DFT results

At the r2SCAN shifted to the HSE06 gap + spin-orbit coupling level, Bi1 Ca1 Cl6 In1 (P3̄1c, #163) shows a no(589 nm) of 2.12 and a RI at 589 nm (along c) of 2.11. According to r²SCAN, Ga4 Mg1 Pt2 Y1 (Amm2, #38) has a ratio of absorption cross-section to particle volume for a small sphere suspended in water at wavelengths of 400 to 700 nm of 17 μm²/μm³ and a ratio of absorption cross-section to particle volume for a small sphere suspended in water at wavelengths of 700 to 1350 nm of 5.4 μm²/μm³. According to r²SCAN, Cu8Al2Si (C2/m) has an average volume per atom of 12.0 Å^3/atom. According to r2SCAN+rVV10, S1 Se2 Sn3 (Immm, #71) has a compression modulus of 57 GPa. At the r²SCAN level, Al6 Ga2 Sc1 (C2/m, #12) shows an occupation n_3d per Sc atom of 2.1, an occupied Sc 3d band centre relative to EF of -1.99 eV, an occupation n_4s per Ga atom of 1.2, an occupied Ga 4s band centre relative to EF of -5.98 eV, an occupation n_4p per Ga atom of 2.1 and an occupied Ga 4p band centre relative to EF of -3.80 eV. According to r2SCAN+rVV10, Sb1 Te2 Y3 (Immm, #71) has an Y 4d contribution to N(EF) in states per eV per Y atom of 0.79, a Sb 5s contribution to N(EF) in states per eV per Sb atom of 0.005, a Sb 5p contribution to N(EF) in states per eV per Sb atom of 0.083, a Te 5s contribution to N(EF) in states per eV per Te atom of 0.007 and a Te 5p contribution to N(EF) in states per eV per Te atom of 0.076. According to r2SCAN+rVV10, Bi2 Pb4 S7 (R3̄m, #166) has an average volume per atom of 26.1 Å^3/atom. At the r2SCAN+U level, delafossite AgNiO₂ (R3̄m, #166) shows a modulus of rigidity of 35.6 GPa, a Young's modulus E of 99.2 GPa, a negative ratio of transverse to axial strain of 0.39, a D_calc of 7.18 g cm⁻³, a bulk modulus B of 147 GPa and a universal anisotropy index (5G_V/GR + KV/KR − 6) of 6.4. At the r2SCAN + spin-orbit coupling level, O7 Sb2 Sr2 (Imma, #74) shows a valence-band spin-splitting energy of 0.00 meV, a spin-splitting coefficient αVB of 0.00 eV Å, a spin splitting of the conduction band of 0.00 meV and a conduction band spin splitting parameter αc of 0.00 eV Å. According to r²SCAN, Fe1 Si1 Ti1 (P6̄2m, #189) has a largest local spin moment inside an integration sphere of 2.00 Bohr magnetons. According to r²SCAN, LaPdIn2 (Cmcm) has an occupation n_5d per La atom of 2.1, an occupied La 5d band centre relative to EF of -2.26 eV, an occupation n_4f per La atom of 0.2, an occupied La 4f band centre relative to EF of -1.70 eV, an occupation n_4d per Pd atom of 9.3 and an occupied Pd 4d band centre relative to EF of -3.22 eV. At the r2SCAN+U level, Mg2TiTa2O8 (C2/c) shows an effective hole mass parallel to b of 9.8 mₑ and a hole effective mass along the c axis of 10 mₑ. According to r²SCAN, La2 Mg6 Sn3 (P6̄2m, #189) (remark: metallic, and in good metals electrons carry most of the heat) has a B/G of 1.44, a speed of longitudinal sound waves of 4.62 km/s, a transverse sound velocity of 2.78 km/s, a Debye velocity of 3.07 km/s, a Debye temp. of 307 K and a minimum lattice thermal conductivity κ_min of 0.64 W/m·K. According to r²SCAN, Ga1 Sc1 Sn1 Zn1 (Pmmm, #47) has a DOS at EF of 0.42 per eV per atom. At the r²SCAN level, Ga1 Ni8 (I4/mmm, #139) shows an interband part of Im ε(ω) at a photon energy of 0.5 eV of 76, an interband part of Im ε(ω) at a photon energy of 0.75 eV of 44, an interband part of Im ε(ω) at a photon energy of 1 eV of 40, an interband part of Im ε(ω) at a photon energy of 1.25 eV of 36, an interband part of Im ε(ω) at a photon energy of 1.5 eV of 26 and an interband part of Im ε(ω) at a photon energy of 2 eV of 20. According to r²SCAN, Ba2VS3F2 (Pnma) has a barium electric field gradient (Vzz) of 1.81 ×10²¹ V/m², a (Vxx − Vyy)/Vzz at the Ba site of 0.17, a magnitude of the Ba quadrupole coupling constant of 10.3 MHz, a frequency of the uppermost Ba NQR line of 5.19 MHz, a vanadium electric field gradient (Vzz) of 2.01 ×10²¹ V/m² and a (Vxx − Vyy)/Vzz at the V site of 0.51.